Calculated properties

ordered Ba₀.₅Sr₀.₅TiO₃ (P4/mmm), +1.5% biaxial strain parallel to (001) by optB88-vdW => calculated bandgap 1.8 eV [experiment: Ba0.5Sr0.5TiO3 (alloy, Pm-3m): optical gap = 3.2 eV (film, spin-coated at 8000 rpm on Si(100), annealed 850 C, reflectance Tauc plot)]
Pb3S2Se (P-3m1) by DFT-r2SCAN (remark: without LO-TO splitting) => highest phonon wavenumber at q = 0 (without LO–TO splitting) 231 cm-1